When rock-salt SrSe is calculated with HSE06, on the structure from r2SCAN, of the electrons alone, at long wavelengths, the refractive index in HSE06 is 2.154 and the birefringence in HSE06 is 0.000. When it is measured, the refractive index is 2.22 (at 589 nm).